Computed values

Calculations on Li2HgZnF8 (C2/m) with DFT-r2SCAN yield a spontaneous magnetization of 0.11 T and an electron spin polarisation at εF of 1 %.